We ran PBEsol on Mn substituting for Cu in delafossite CuInO2 (R-3m) (1 in 7) and found that its energy of substitution is 0.00 eV. We ran r2SCAN on Mg8Ag6Sn (R-3) and found that its atomic volume is 21.0 Å³ per atom. We ran TM on Ti4AlSb (C2/m) (remark: doubtful: it includes the strain energy of another functional's geometry) and found that its formation enthalpy is -0.42 eV per atom. We ran PBEsol on the Sc5Bi (100) surface (Cmmm) (6.7 Å thick film) and found that its work function Φ is 3.29 eV. We ran SOGGA on the Ti3Ir2Pt (101) surface (P4/mmm) (11.1 Å thick film) and found that its density of electronic states g(E) within roughly 0.2 eV on either side of the Fermi level is 0.917 states/eV per atom. We ran PBEsol0 on ordered ZnSe0.25S0.25Te0.5 (I-4) and found that its atomic volume is 24.0 Å³ per atom. When a neutral Al interstitial in AgAl7 (R-3m) (32-atom cell, Ag-rich) is calculated with HSE06 (remark: doubtful: it includes the strain energy of another functional's geometry), the E_f is 3.77 eV. When Ag2Al2TeSe3 (Fmm2) is calculated with HSE06, the D_calc is 5.045 g cm⁻³, the average distance from each atom to its closest neighbor is 2.502 Å, the cell length a is 7.953 Å, the b-axis length is 8.172 Å, the cell length c is 12.85 Å and the mean interatomic distance between selenium and its 4 nearest neighbouring atoms is 2.545 Å. When the SrAu3Sn3 (010) surface (Pmmn) (11.2 Å thick film) is calculated with HSE06 (remark: doubtful: it includes the strain energy of another functional's geometry), the surface energy per unit area is 0.72 J m-2. We ran HSE06 on the LaPdSb2 (100) surface (P4/nmm) (4.5 Å thick film) (remark: doubtful) and found that its work function Φ is 4.10 eV. When the (100) surface of ZrPd3 (I4/mmm) (7.9 Å film) is calculated with PBEsol, the surface energy per unit area is 2.16 J m-2. We ran PBEsol on Y2Te3 (diyttrium tritelluride) (Fddd) and found that its atomic volume is 33.4 Å³ per atom.